Within HSE12, ε-triiron nitride is found to have a calculated band gap of 0.00 eV.